First-principles data

Q: What does PBE+D3(BJ) give for CuInBr4 in P2/m?
A: The mean distance between the bromine site and the 3 closest atoms is 2.698 Å.